Computed values

crystal & symmetry & system & theory & remark & result \\
\hline
SO$_4$²⁻ binding to [Ir(H$_2$O)$_6$]³⁺ in water to give [Ir(SO$_4$)(H$_2$O)$_5$]⁺ with release of H$_2$O & - & ligand, in any protonation state: sulfate & LC-ωPBE-D3(BJ)/SMD//B3LYP-D4 with no outer waters & the same calculation in ωB97M-V/SMD missed its lab check; the method's mean absolute error on like measurements is 10.4 log units & log K for binding at 25 °C 19.0 \\
fluorinated monoclinic ZrO2(-111), with 18.0 F per nm² & - & reaction Zr(C2H5)2* + F* + Zn(C2H5)2(g) → Zr(C2H5)3* + ZnF(C2H5)(g) at a top Zr atom (originally bonded to 6 F; already out on the surface, 6.4 Å from its lattice site), in a rebuilt form of the surface, 1.33 nm² cell & rev-vdW-DF2//r2SCAN+rVV10 & not checked against measurements; the last uptake includes an O atom's return to its site; the surface has many rebuilt forms, and lower ones may exist; the surface is metastable, as it has a lower form & energy change on ligand uptake 1.15 eV \\
bare Ru(0001) surface & - & band of the in-plane vibration of H bonded to three Ru (mixed with the bend of CH bonded to two C and Ru; the lower in wavenumber of 2 such; 2 modes per cell) at the reacting site before the step C5H5* + H* → CpH (earlier: CpH dissociates at a bond to H), 1.0 nm² cell & r2SCAN+rVV10 & not checked against measurements & IR intensity per cell from the dynamic dipole normal to the surface 0.0 km/mol \\
product-complex minimum on the gas-phase potential energy surface for the protolysis TaHF$_4$ + H$_2$ → TaH$_2$F$_3$ + HF & - & singlet & PBE0-D3(BJ)//ωB97X-D3(BJ) & not checked against measurements & enthalpy relative to the separated reactants at 298 K 142.9 kJ/mol \\
the gas-phase protolysis WH(O)Cl3 + H2 → WH2(O)Cl2 + HCl & - & - & r2SCAN-D4//ωB97X-D3(BJ) (ωB97X-V for some structures) & the same calculation in ωB97M-V missed its lab check on activation energies & activation enthalpy at 298 K relative to the separated reactants on the singlet surface 107.7 kJ/mol \\
a-InGaO (In:Ga = 2:1) & - & O atom (bonded to 2 In and 2 Ga; 3.79 Å from the defect) at an O vacancy (charge +2; the missing O was bonded to 1 In and 2 Ga; nearest metals Ga at 2.1 Å, In at 2.2 Å, Ga at 2.6 Å, Ga at 2.8 Å and In at 3.6 Å) & HSE06 on r2SCAN geometries & such values missed their lab check; a learned potential made the glass; includes a lasting rearrangement of the glass & ¹⁷O quadrupole coupling C_Q (eQV_zz/h) 1.80 MHz \\
amorphous In-Ga-Zn oxide (In:Ga:Zn = 3:1:1) & - & O atom (bonded to 2 In and 1 Ga at 1.94 to 2.09 Å), defect-free, quenched sample 8 & r2SCAN with semicore states & such values missed their lab check; a learned potential made the glass & ¹⁷O quadrupole coupling C_Q (eQV_zz/h) 3.78 MHz \\
platinum dialuminide & Fm-3m, No. 225 & freestanding 2.29 nm (110) film, 11 atomic layers, 300 K, current along [001] & RPBE on rescaled r2SCAN geometries & not checked against measurements & ballistic electrical conductance per unit transverse length 20.3 G₀/nm; ballistic conductance per unit area 0.678 ×10¹⁵ S/m²; per-area ballistic conductance ratio (G/A)/(G/A)_bulk 0.754; conductivity ratio σ/σ$_{bulk}$ assuming equal, constant relaxation times 0.536 \\
Ta(NtBu)(NEt2)3 adsorbed on fluorinated bixbyite In2O3(111), with 3.4 bridging F per nm² & - & coverage 0.56 per nm², intact & ωB97M-V//r2SCAN+rVV10 & not checked against measurements; a bond of the surface opens & binding energy to the surface (negative if bound) -1.99 eV \\
ordered Ga$_{0.875}$Al$_{0.125}$As & F-43m, No. 216 & molybdenum interstitial, an ordered alloy & DD-RSH-CAM & a lower state may be missing; a further charge may be stable; this method missed its lab check & highest stable charge state 2 e; q$_{min}$ (lowest stable charge state) 0.00 e \\
a-InZnO (In:Zn = 1:3) & - & Zn atom (bonded to 3 O and 1 H; to 4 O without the defect; 1.90 Å from the defect) at an O vacancy holding one H (charge +1; as H on metal; the missing O was bonded to 4 Zn; nearest metals Zn at 1.9 Å, Zn at 2.0 Å, Zn at 2.0 Å, Zn at 3.0 Å and Zn at 3.5 Å) & LAK on r2SCAN geometries & such values missed their lab check; a learned potential made the glass & ⁶⁷Zn C_Q -17.5 MHz \\
rhenium ad-atom on a single freestanding sheet of 2H-phase MoS$_2$ & - & - & HSE06 & the same atoms are lower as another defect; a hybrid suits the metal reservoir poorly; not checked against measurements & neutral formation energy referenced to hcp Re 5.86 eV \\
Ge(100)-(2×1) with the dangling bond of every dimer atom saturated by one H & - & surface Ge atom (bonded to 3 Ge, and to In of the adsorbate; 0.1 Å above the adsorbate-free surface's top heavy atom) beside the adsorbed product of the step Ge-H* + InMe3 → Ge-InMe2* + CH4, coverage 0.78 per nm² & r2SCAN ΔSCF on r2SCAN+rVV10 geometries & its lab check passed, but had no case like this; a 3p hole stands in for the 3d one; the product may have lower forms & Ge 3d5/2 binding energy (referenced to the vacuum level of the adsorbate-free surface, calibrated to one measured line) 33.44 eV; Ge 3d5/2 relative binding energy (substrate line set to zero) -0.22 eV; Ge 3d5/2 BE shift from the substrate line (initial-state part only) -0.26 eV; final-state component of the Ge 3d5/2 CLS (referenced to the substrate line) 0.04 eV \\
otherwise bare InSb(110) & - & reaction C2H5* + H* → C2H6(g) (recombinative desorption) at two bonded surface atoms (In-C2H5 and Sb-H), 1.80 nm² cell & transition-state theory on rev-vdW-DF2//r2SCAN+rVV10 & r2SCAN+rVV10 missed its lab check on barriers & log10[k(300 °C)/s⁻¹] 3.1; log10[k(400 °C)/s⁻¹] 4.6; log10[k(500 °C)/s⁻¹] 5.7 \\
amorphous In-Ga-Zn oxide (In:Ga:Zn = 5:1:6) & - & O atom (bonded to 4 Zn; 3.11 Å from the defect) at interstitial H (charge -1; as a hydroxyl; nearest metals Zn at 2.3 Å, Zn at 2.4 Å, Zn at 2.5 Å, In at 2.9 Å and Zn at 2.9 Å) & r2SCAN & not checked against measurements; a learned potential made the glass; it may ionize in a larger cell; metals trap two of the electrons, and in HSE06 such forms are almost never as stable as charge +1; includes a lasting rearrangement of the glass; without the cell's charged background, about 0.2 eV higher per unit of positive charge; with the core hole its sign may differ & initial-state O 1s binding energy relative to the average for oxygen in the defect-free film 0.20 eV; ΔE$_B$(O 1s, initial state) with respect to the same site in the defect-free cell 0.10 eV \\
fluorinated silica glass (SiOF) at 7 at.% F (simulated as Si$_{36}$F$_8$O$_{68}$) & - & reaction Si-O + HBr → Si-Br + H-O of one molecule with one Si-O bond, at one 1.59 Å bond picked as typical, with the attacked Si bonded to 1 F and 3 O, and the leaving O to 2 Si at an angle of 153° to the bond & PBE0-D3(BJ) on r2SCAN+rVV10 geometries & not checked against measurements; the glass is a bond-switching model & ΔE(free molecule + empty glass → pre-reaction complex) -0.20 eV \\
GeS$_2$ glass & - & one N2 molecule, at one cell's bottleneck, in a ring of 9 Ge and 9 S atoms, centred 2.42 Å from the nearest atom of the undisturbed glass, closest contact N to S 3.11 Å, at the transition state & r2SCAN+rVV10 & a learned potential made the glass; the energy may include a settling of the glass & highest harmonic frequency from the guest-only partial Hessian 2480 1/cm; harmonic vibrational frequency of the guest's 2nd highest mode with the glass atoms frozen 170 1/cm; harmonic wavenumber ν̃ of the 3rd highest guest mode in a rigid glass matrix 150 1/cm; 4th highest harmonic frequency of the guest (host atoms fixed) 110 1/cm; 5th highest harmonic frequency of the guest (host atoms fixed) 90 1/cm \\
reaction Cu(acac)2* → Cu(acac)* + acac* on Al-terminated θ-CuAl2(001) & - & acac: acetylacetonate & rev-vdW-DF2 & this method missed its lab check; the surface itself rearranges; the saddle has no imaginary mode on a rigid slab; it probably has a faster way to split; an earlier saddle may be higher & activation energy (E$_a$) relative to the adsorbed reactant state 0.43 eV \\
bare Rh(111) & - & band of the rock of CH3 bonded to two Rh (the lower in wavenumber of 2 such; one mode per cell) at the reacting site before the step Me* + H* → CH4 (earlier: CH4 dissociates at a bond to H), 1.0 nm² cell & rev-vdW-DF2 & such values missed their lab check in r2SCAN+rVV10 & band position (harmonic approximation) 609 1/cm \\
a-GaZnO (Ga:Zn = 2:1) & - & O atom (bonded to 3 Ga; 2.82 Å from the defect) at an O vacancy (charge +2; the missing O was bonded to 2 Ga and 1 Zn; nearest metals Ga at 2.0 Å, Ga at 2.4 Å, Zn at 2.9 Å, Ga at 3.0 Å and Zn at 3.7 Å) & LAK on r2SCAN geometries & such values missed their lab check; a learned potential made the glass; includes a lasting rearrangement of the glass & ¹⁷O quadrupole coupling C_Q (eQV_zz/h) 5.88 MHz \\
gaseous AlCl(SH) & - & name: chloro(sulfanyl)aluminium & binary-encounter-Bethe (BEB) theory on G0W0 levels//ωB97X-D3(BJ) & not checked against measurements & Maxwell-averaged electron ionisation rate coefficient ⟨σv⟩ at T$_e$ = 2 eV 4.5e-16 m³/s; Maxwell-averaged electron ionisation rate coefficient ⟨σv⟩ at T$_e$ = 3 eV 3.3e-15 m³/s; Maxwell-averaged electron ionisation rate coefficient ⟨σv⟩ at T$_e$ = 5 eV 2e-14 m³/s; Maxwell-averaged electron ionisation rate coefficient ⟨σv⟩ at T$_e$ = 10 eV 9.1e-14 m³/s \\
C-type scandium oxide & - & fluorine dopant on an oxygen site adjacent to a fluorine dopant on an oxygen site, in its lowest form at each charge & HSE06 & the supercell may bias an open shell's anisotropy; not checked against measurements & biaxial strain coefficient of the defect formation energy ((001) plane, tensile positive), lowest value over all orientations, charge state -1, Fermi energy at the valence-band edge -122 meV/%; largest (most positive) strain derivative of the formation energy among defect orientations, (001) biaxial tension, charge state -1, Fermi level at the valence band maximum -70 meV/%; strain derivative of the defect formation energy for uniaxial stress along [110] (tensile strain positive), charge state -1, E$_F$ at the VBM, minimum over defect orientations -75 meV/%; strain coefficient of the formation energy (tension positive) for uniaxial loading along [110] with free lateral relaxation, most positive over orientations, charge -1, Fermi level at E$_V$ -18 meV/% \\
α-alumina & - & phosphorus interstitial & DD-RSH-CAM & the guest may have taken a host atom's site & nearest-neighbour P–Al distance, charge state -3 2.10 Å \\
monoclinic HfO$_2$(001) film on an amorphous SiO$_2$ substrate & - & O vacancy (charge 0; 4.9 Å into the amorphous SiO2 from the interface; nearest its centre are Si at 1.3 Å, Si at 1.4 Å and O at 2.2 Å) in a stack & PBEsol on HSE06 geometries & atoms' shifts narrowly missed their lab check; one small model of the interface & initial-state Si 2p binding energy shift due to the defect, for a single atom 3.9 Å from the defect centre 0.07 eV; initial-state ΔBE(O 1s) due to the defect (avg. of 2 atoms, 3.9 Å from defect center) -0.01 eV; initial-state Si 2p binding energy shift due to the defect, for a single atom 4.0 Å from the defect centre 0.01 eV \\